Simulation summary

Mg2P2Se6 (C2/m, No. 12) by r2SCAN+rVV10 -> compression modulus 28 GPa
SrLaGaO4 (I4mm, No. 107) by DFT-r2SCAN -> compression modulus 155 GPa
C6H5N2NaO6 (C2, No. 5) by r2SCAN+rVV10 -> compression modulus 25 GPa
YbAuSn (Imm2, No. 44) by DFT-r2SCAN -> compression modulus 72 GPa
Sc3Ag2Sn4 (C2/m, No. 12) by DFT-r2SCAN -> compression modulus 65 GPa
half-Heusler LuNiSb (F-43m, No. 216) by DFT-r2SCAN -> compression modulus 106 GPa
SrMg2Cu (Cmcm, No. 63) by DFT-r2SCAN -> compression modulus 33 GPa
Hf3Pd2CuAl3 (P-62m, No. 189) by DFT-r2SCAN -> compression modulus 149 GPa